DFT results

With PET-MAD-S 1.6+D3(BJ) (machine-learned potential), we obtain for GaAl2In2BP6 (Cm) (remark: doubtful: the cell and its end members may not have kept one structure) an energy of mixing from GaAl4BP6 and GaIn4BP6 in the Cm structure of -5.193 meV/atom. With PET-MAD-S 1.6+D3(BJ) (machine-learned potential), we obtain for GaAl3InBP6 (Cm) (remark: doubtful: the cell and its end members may not have kept one structure) an energy of mixing from GaAl4BP6 and GaIn4BP6 in the Cm structure of 20.04 meV/atom.